Calculated properties

[r²SCAN + transition-state theory] interstitial H in amorphous In-Ga-Zn oxide (In:Ga:Zn = 10:1:1) (remark: a learned potential made the glass; the activation energy is too high, to judge by measurements): standard deviation across samples of the Arrhenius activation energy of defect diffusion, charge state +1, 100 to 400 °C = 0.14 eV
[DD-PBE0 + transition-state theory with r²SCAN prefactors] interstitial H in amorphous In-Al-Zn-O with an In:Al:Zn atomic ratio of 3:1:2 (remark: a learned potential made the glass; the activation energy is too high, to judge by measurements on In-Ga-Zn oxides): standard deviation across samples of the Arrhenius activation energy of defect diffusion, charge state +1, 100 to 400 °C = 0.18 eV
[HSE06 (relaxed in HSE06) + transition-state theory with r²SCAN prefactors] H_i defect in amorphous Sn-Zn oxide, cation ratio Sn:Zn = 1:1 (remark: a learned potential made the glass; the activation energy is too high, to judge by measurements on In-Ga-Zn oxides): standard deviation across samples of the Arrhenius activation energy of defect diffusion, charge state +1, 100 to 400 °C = 0.13 eV